{"formula": "KTO", "sg": "Pm3̄m", "case": "+1.6% equibiaxial strain in (111)", "lab value": "unstrained KTaO3 (perovskite, Pm-3m): electron mass 0.8 m_e (density-of-states, Seebeck coefficient)", "xc": "DFT-PBE", "remark": "doubtful: the result may have an error that comes from the set-up or the analysis", "average electron effective mass [m_e]": 0.42}
{"formula": "Al1 As4 B3", "sg": "P4̄3m", "xc": "RPBE+D3", "average electron effective mass [m_e]": 0.22}
{"formula": "Rb₄Pd₃Ni₃S₈ (rubidium palladium nickel sulfide)", "sg": "C2", "case": "+2% equibiaxial strain in (001)", "xc": "DFT-PBEsol", "remark": "doubtful", "average electron effective mass [m_e]": 1.05}
{"formula": "Ge2 O8 Si1 Sn1", "sg": "Cmm2", "xc": "vdW-DF-cx", "average electron effective mass [m_e]": 0.22}
{"formula": "Hf3 S4 Se2", "sg": "P3m1", "xc": "vdW-DF-cx", "average electron effective mass [m_e]": 0.53}
{"formula": "Ge1 Pb1 S1 Se1", "sg": "Pmc2₁", "xc": "DFT-PBEsol", "average electron effective mass [m_e]": 0.22}
{"formula": "Sr3PCl3", "sg": "Pm-3m", "xc": "DFT (r2SCAN)", "average electron effective mass [m_e]": 0.43}
{"formula": "theta-aluminum oxide", "xc": "DFT-PBEsol", "average electron effective mass [m_e]": 0.37}